First-principles data

r²SCAN+rVV10 run on t-ZrO2 (100) slab in vacuum (P42/nmc, 8 cation layers), 3 adsorbed H2O per face per 37 Å² surface unit cell, indices based on a 3.6 × 3.6 × 5.2 Å unit cell (remark: not checked against measurements; some molecules are loosely bound and turn easily; sensitive to the arrangement of H) finished: magnitude of the vacuum-level offset between the two faces = 0.01 eV
r²SCAN on r²SCAN+rVV10 geometries run on t-HfO2 (100) slab in vacuum (P42/nmc, 8 cation layers), 3 adsorbed H2O per face per 37 Å² surface unit cell, indices based on a 3.6 × 3.6 × 5.2 Å unit cell (remark: not checked against measurements; it may have no barrier to the lower form; some molecules are loosely bound and turn easily; sensitive to the arrangement of H; only metastable) finished: magnitude of the vacuum-level offset between the two faces = 0.01 eV
PBEsol on r²SCAN+rVV10 geometries run on t-Hf0.5Zr0.5O2 (100) slab in vacuum (P42/nmc, 8 cation layers), indexing cell 3.6 × 3.6 × 5.2 Å, alternate-plane Hf/Zr order, substitution per face: 1 NH for O per 37 Å² (remark: not checked against measurements; the film left that phase as it relaxed, and what it became depends on the search; sensitive to the arrangement of H) finished: magnitude of the vacuum-level offset between the two faces = 0.00 eV